{"formula": "Rh5Si2Y", "sg": "Immm", "xc": "r2SCAN meta-GGA", "Y-site Vzz [×10²¹ V/m²]": 4.44, "Y quadrupolar asymmetry parameter ηQ": 0.34, "Si-site Vzz [×10²¹ V/m²]": 2.97, "Si quadrupolar asymmetry parameter ηQ": 0.54}
{"formula": "K3Cu2Cl6", "sg": "Immm", "xc": "r2SCAN+rVV10", "Cu–Cl nearest-neighbor distance [Å]": 2.37, "K–Cl nearest-neighbor distance [Å]": 3.09}
{"formula": "Ac2SbH3", "sg": "C2/m", "xc": "r2SCAN meta-GGA", "hole effective mass mh* at 12° from [100] [m_0]": 0.57, "hole effective mass along b [m_0]": 0.99, "hole mass 12° off the ab-plane normal [m_0]": 1.1}
{"formula": "Ca3IrSr", "sg": "C2/m", "xc": "r2SCAN meta-GGA", "bulk modulus [GPa]": 27}
{"formula": "CuNi4Rh4", "sg": "I4/mmm", "xc": "r2SCAN meta-GGA", "occupation n_3d per Ni atom": 8.7, "DOS-weighted average of E − EF over occupied Ni 3d states [eV]": -2.17, "occupation n_4d per Rh atom": 8.3, "DOS-weighted average of E − EF over occupied Rh 4d states [eV]": -3.06, "occupation n_3d per Cu atom": 9.7, "DOS-weighted average of E − EF over occupied Cu 3d states [eV]": -2.90}
{"formula": "AuInZrS3", "sg": "Cmcm", "xc": "r2SCAN shifted to the HSE06 gap", "calculated energy difference ΔE (absorption onset minus band gap) [eV]": 0.26, "lowest photon energy with direct absorption coefficient α_dir ≥ 10 μm⁻¹ [eV]": 1.03, "direct contribution to the absorption coefficient at 589 nm [per μm]": 55, "ideal solar cell efficiency for a 0.5 μm thick absorber with direct absorption only [%]": 16.3}
{"formula": "Ba2OS", "sg": "Cmc21", "xc": "r2SCAN+rVV10", "effective mass of electrons along the crystallographic a axis [m_0]": 0.43, "electron effective mass along [001] [m_0]": 0.66, "electron effective mass along b [m_0]": 0.72}
{"formula": "Al2AuSc", "sg": "P4/mmm", "xc": "r2SCAN meta-GGA", "bare plasma frequency ωpl [eV]": 5.80, "rms electron group velocity at EF [×10⁵ m/s]": 8.12, "electrical resistivity times electron MFP [×10⁻¹⁶ Ω m²]": 12.2, "ωp,min [eV]": 5.77, "plasma frequency along the direction where it is highest [eV]": 5.87, "ρ0λ along the best axis [×10⁻¹⁶ Ω m²]": 11.6}
{"formula": "ScAuIn2", "sg": "I4/mmm", "xc": "r2SCAN meta-GGA", "L*": 85, "CIE a*": 0.00, "b* value": 7, "metric chroma C*ab": 7}
{"formula": "Hf3Zr3GeSb2", "sg": "P-62m", "xc": "r2SCAN meta-GGA", "Sb-site Vzz [×10²¹ V/m²]": 4.11, "Sb quadrupolar asymmetry parameter ηQ": 0.00, "size of the Sb NMR quadrupolar coupling CQ [MHz]": 53.9, "position of the highest-frequency peak in the antimony NQR spectrum [MHz]": 16.2}
{"formula": "C2H20GaNO14S2", "sg": "P21", "xc": "r2SCAN+rVV10", "H–O nearest-neighbor distance [Å]": 0.99, "N–H nearest-neighbor distance [Å]": 1.03, "H–C nearest-neighbor distance [Å]": 1.08, "O–S nearest-neighbor distance [Å]": 1.47, "Ga–O nearest-neighbor distance [Å]": 1.95}
{"formula": "Br4Cs2Pt", "sg": "P4/mmm", "xc": "r2SCAN+rVV10 shifted to the HSE06 gap", "refractive index at 589 nm (E ⊥ c)": 1.88, "index of refraction for c-polarized light (589 nm)": 1.68}